Task: estimate the DFT-r2SCAN result for strontium manganese rhodium antimonide (Sr2MnRh4Sb3) (space group P-4m2, no. 115).
Answer: distance between the nearest manganese and rhodium atoms 2.60 Å, distance between the nearest rhodium and antimony atoms 2.60 Å and distance between the nearest strontium and antimony atoms 3.38 Å

Q: What does r2SCAN+rVV10 give for LaPmO2Br2 (space group P4mm, no. 99)?
A: The distance between the nearest promethium and oxygen atoms is 2.34 Å, the distance between the nearest lanthanum and oxygen atoms is 2.38 Å, the distance between the nearest promethium and bromine atoms is 3.25 Å and the distance between the nearest lanthanum and bromine atoms is 3.26 Å.